Simulation summary

Calculations on CrRbCl$_{3}$ (P-1) with r2SCAN+U+rVV10 yield a single-crystal elastic constant C11 of 39.3 GPa, a single-crystal elastic constant C12 of 9.8 GPa, a single-crystal elastic constant C13 of 9.3 GPa, a single-crystal elastic constant C22 of 39.6 GPa, a single-crystal elastic constant C23 of 13.2 GPa and a single-crystal elastic constant C33 of 38.2 GPa.
With r2SCAN, we obtain for ZnPdCa$_{2}$ (P2$_{1}$/m) a N(E$_{F}$) of 0.57 per eV per atom.